Q: What does DFT (PBEsol) give for monoclinic Y2Sc2CdIn11 (space group Cm) (near configuration)?
A: The near-Fermi-level density of states (DOS, window half-width ≈ 0.4 eV) is 0.420 states/eV per atom.

Q: What does SG4 give for hexagonal Mg3Rh2PdIn3 (space group P-62m)?
A: The near-Fermi-level density of states (DOS, window half-width ≈ 0.4 eV) is 0.442 states/eV per atom.

Task: estimate the MS0 result for MgAgBi (space group P4/nmm).
Answer: near-Fermi-level density of states (DOS, window half-width ≈ 0.4 eV) 0.220 states/eV per atom

Task: estimate the optB88-vdW result for a neutral platinum-on-magnesium antisite in orthorhombic MgSc3Pt2 (space group Pmc21) (24-atom host supercell).
Answer: near-Fermi-level density of states (DOS, window half-width ≈ 0.4 eV) 0.812 states/eV per atom

Task: estimate the AM05 result for cobalt-site platinum in cubic ZrCo4Pd (space group F-43m) (on 1 of 16 sublattice sites).
Answer: near-Fermi-level density of states (DOS, window half-width ≈ 0.4 eV) 1.299 states/eV per atom, spin polarization ratio near the Fermi energy -65.64 %, net spin magnetisation per cell 20.66 Bohr magnetons and largest single-site spin moment (m_max) 1.420 Bohr magnetons

Q: What does HSE06 hybrid DFT give for a neutral Mo-on-Al antisite (next to 7 Mo and 5 Nb) in Nb5Mo7Pt2Al2 (space group Pm) (32-atom cell)?
A: The near-Fermi-level density of states (DOS, window half-width ≈ 0.4 eV) is 0.691 states/eV per atom.

Q: What does r2SCAN meta-GGA give for monoclinic Ta10Nb (space group C2/m)?
A: The near-Fermi-level density of states (DOS, window half-width ≈ 0.4 eV) is 1.276 states/eV per atom.

Q: What does HSE06 hybrid DFT give for Ca2Pd4SnSi3 (space group P-4m2)?
A: The near-Fermi-level density of states (DOS, window half-width ≈ 0.4 eV) is 0.375 states/eV per atom.